DFT results

O vacancy plus 2 F near the a-HfO₂/a-SiO₂ heterointerface, model 2, 1.0 Å deep in a-HfO₂, measured from interface 1 by r2SCAN (remark: one site in one model; a lower structure may be missing; not checked against measurements) -> binding energy (positive if bound) relative to 2 free F atoms (Fermi level at the VBM of amorphous HfO2) 6.86 eV, binding energy (positive if bound) relative to 2 free F atoms (Fermi level at mid-gap of amorphous HfO2) 11.30 eV